Calculated properties

According to r2SCAN+rVV10, a shorted capacitor of polar (Pca21) Hf0.5Zr0.5O2 (001) between W(110) electrodes (8 cation planes thick, ordered alloy, bcc W strained to fit the film, abrupt single-domain model, polarization counted from cubic fluorite, polarized from bottom to top, with one added O atom between cation planes 6 and 7 from the bottom, one per 79 Å², neutral cell) (remark: not checked against measurements; the added atom left the layer that it was put in) has an added-O formation energy with O2 at 0 K as reference, no corrections of -2.61 eV, a ΔNe (Bader, defect to bottom electrode's own atoms) of -0.12, a defect-induced change in total Bader electron population of the top electrode's host atoms of -0.53 and a Bader charge of the added O of -1.26 e.